Computed values

Fe₅Co₂MnPtNi (Pm) by DFT-r2SCAN => net magnetic moment μ 2.23 Bohr magnetons per atom